Computed values

We ran revTPSS on Ta2W2Se7Te in P1 (remark: doubtful: it includes the strain energy of another functional's geometry) and found that its formation energy per atom is -0.62 eV atom⁻¹.